First-principles data

α-cristobalite SiO2(101) with 4.9 single silanols per nm², reaction O-WCl4* + H2S → O-WCl3(SH)* + HCl (co-reactant's ligand exchange; following O-H* + WCl5 → O-WCl4* + HCl; the grafted W is bonded to one O and one OH of the surface), 1.63 nm² cell; r²SCAN+rVV10 (remark: the saddle may be that of another motion); zero-point vibrational contribution to the activation energy out of the adsorbed precursor state: -0.06 eV; zero-point vibrational energy (ZPVE) correction to the TS energy, relative to the separated reactants: 0.02 eV
hydroxylated monoclinic ZrO2(-111), with 4.5 bridging OH per nm², reaction O-H* + Si2Cl6 → O-Si(SiCl3)Cl2* + HCl (first ligand exchange; SiCl3 = trichlorosilyl), 1.33 nm² cell; r²SCAN+rVV10 (remark: the saddle covers only part of the step); ZPVE correction to ΔE‡ referenced to the adsorbed reactants: -0.09 eV; ZPE contribution to the barrier height measured from the separated reactants: -0.06 eV
Si(100)-(2×1), with one NH2 and one H on each dimer, and every NH2 on the same side of the row, etch step (*Si)2(*SiH)Si(NH2) + HF(g) + HF(g) → (*Si)(*SiH)SiF(NH2) + *SiH + HF(g) (HF breaking the Si-Si back bond, with a second HF as the proton's relay), 1.18 nm² cell; r²SCAN+rVV10 (remark: the relay never takes the proton); barrier ZPE correction (referenced to the adsorbed initial state): -0.15 eV; zero-point vibrational energy (ZPVE) contribution to the transition state energy relative to isolated reactants: 0.01 eV
H/Si0.5Ge0.5(100)-(2×1) at a coverage of one H on each dimer atom, etch step H2O2(g) → H2O (near the surface, with no covalent bond to it) + O (on the site's neighbour Si and a further Si), with the surface's Si-Si parted (the first reaction of H2O2 near the Ge-Si back bond of (*Ge)(*Si)(*SiH)GeH), near the site: one Si that starts bonded to Si at 2.34, Si at 2.36, Si at 2.39 and Ge at 2.40 Å, 1.22 nm² cell; r²SCAN+rVV10 (remark: one random arrangement of the alloy); barrier ZPE correction (referenced to the adsorbed initial state): -0.05 eV; zero-point vibrational energy (ZPVE) contribution to the transition state energy relative to isolated reactants: -0.02 eV; ΔE_ZPE of adsorption into the pre-reaction state: 0.03 eV; zero-point energy difference, product minus isolated reactants: 0.05 eV
β-phase Si3N4 (0001) surface functionalized with NH2 at 6.0 groups/nm² and NH at 6.0 groups/nm², etch step (*N)2(*NH)Ge(NH2) + HCl(g) → (*N)2(*NH)GeCl + NH3(g) (HCl replacing NH2; Ge in place of the reacting Si atom), cell area 1.50 nm²; r²SCAN+rVV10 (remark: a proton is already shared or passed in the adsorbed state; the saddle covers only a later part of the step); barrier ZPE correction (referenced to the adsorbed initial state): -0.01 eV
H/Ge(111) at a coverage of one H on every top-layer Ge atom, etch step (*Ge)Ge(OH)3 + HF(g) → *GeH + GeF(OH)3(g) (HF breaking the last Ge-Ge back bond; once the site has reacted with 2 H2O), cell area 1.25 nm²; r²SCAN+rVV10; barrier ZPE correction (referenced to the adsorbed initial state): -0.14 eV; zero-point vibrational energy (ZPVE) contribution to the transition state energy relative to isolated reactants: -0.05 eV; ΔE_ZPE of adsorption into the pre-reaction state: 0.1 eV
adsorbate-free Ag(111), reaction MoCl5 → MoCl4* + Cl* (dissociative adsorption), 1.15 nm² supercell; r²SCAN+rVV10; zero-point vibrational contribution to the activation energy out of the adsorbed precursor state: -0.01 eV; zero-point vibrational energy (ZPVE) correction to the TS energy, relative to the separated reactants: -0.02 eV; ZPE(adsorbed state before reaction) − ZPE(separated reactants): -0.01 eV; zero-point vibrational contribution to the energy of reaction, with the separated reactants as the zero of energy and the product as the final state: -0.02 eV
otherwise unpassivated GaSb(110) surface, reaction SiH3* → SiH2* + H* (decomposition of an adsorbed fragment; the group's H moves to a surface Ga atom that is two bonds from its site, and its Si atom bonds to a surface Sb atom that is bonded to its site) at two bonded surface atoms (Ga-SiH3 and Sb-H), 1.58 nm² supercell; r²SCAN+rVV10; ZPE correction to the barrier: -0.06 eV; ΔE_ZPE of the reaction: -0.02 eV
adsorbate-free W(110), reaction Et* + H* → C2H6 (ligand's removal by adsorbed hydrogen; following C2H6 → Et* + H*), 1.13 nm² supercell; r²SCAN+rVV10; ZPE correction to the barrier: 0.00 eV; zero-point vibrational contribution to the energy of reaction to the separated products: 0.16 eV
hydroxylated α-Al2O3(0001), with 15.3 bridging OH per nm², reaction O-H* + GeF4 → O-GeF3* + HF (first ligand exchange), 1.37 nm² cell; r²SCAN+rVV10; zero-point correction to the activation barrier (from an intermediate): -0.04 eV; ZPE contribution to the barrier height measured from the separated reactants: 0.00 eV; change in zero-point energy upon adsorption, before any reaction: 0.02 eV; ΔE_ZPE of reaction, separated products minus separated reactants: -0.08 eV
clean (111) surface of gold, etch step HCl(g) → Cl (on 3 Au) + H (on 1 Au) (HCl breaking its H-Cl bond), 1.16 nm² supercell; r²SCAN+rVV10; ZPE correction to E_a (from the adsorbed state): -0.05 eV; ZPE correction to E_TS (referenced to separated reactants): -0.03 eV; ZPE correction to E_ads before reaction: 0.01 eV; difference in zero-point vibrational energy between the product and the separated reactants: -0.01 eV
clean monoclinic HfO2(-111) surface, etch step CHF3(g) → CF2 (near the surface, with no covalent bond to it) + F (on 1 Hf) + H (on 1 O) (CHF3 breaking its C-F bond), 1.31 nm² supercell; r²SCAN+rVV10 (remark: other bonds change too); ZPE correction to E_a (from the adsorbed state): -0.18 eV; ZPE correction to E_TS (referenced to separated reactants): -0.15 eV
bare (111)B face of GaAs reconstructed with 2×2 periodicity, reaction Ga(C2H5)3(g) → Ga(C2H5)2* + C2H5* (dissociative adsorption) at two atoms of one trimer (bare As and bare As), 1.66 nm² supercell; r²SCAN+rVV10; zero-point vibrational contribution to the activation energy out of the adsorbed precursor state: 0.00 eV; zero-point vibrational energy (ZPVE) correction to the TS energy, relative to the separated reactants: 0.00 eV; ZPE(adsorbed state before reaction) − ZPE(separated reactants): 0.01 eV
bare TiN(100), reaction MeOH → OMe* + H* (dissociative adsorption), 1.16 nm² cell; r²SCAN+rVV10 (remark: its electronic state is in doubt); zero-point vibrational contribution to the activation energy out of the adsorbed precursor state: -0.16 eV; zero-point vibrational energy (ZPVE) correction to the TS energy, relative to the separated reactants: -0.10 eV; ZPE(adsorbed state before reaction) − ZPE(separated reactants): 0.06 eV; zero-point vibrational contribution to the energy of reaction, with the separated reactants as the zero of energy and the product as the final state: -0.01 eV
otherwise clean AlAs(001)-c(4×4)β, reaction C2H5* → H* + C2H4(g) (β-hydride elimination; the group's β H atom goes to the As atom that bore the alkyl) at the two atoms of one dimer (As-C2H5 and bare As), at the center dimer of a dimer block, 1.28 nm² supercell; r²SCAN+rVV10 (remark: other bonds change too; the surface rearranged as it relaxed); zero-point correction to the activation barrier, from the start of the path: -0.23 eV; zero-point vibrational contribution to the energy of reaction to the separated products: -0.19 eV
Ni(111) whose terrace holds 1.2 Cl atoms per nm², etch step *Ni + *Cl → NiCl(g) (the Ni is an adatom, and takes Cl from the terrace), 0.83 nm² supercell; r²SCAN+rVV10; ΔZPE of the barrier: -0.01 eV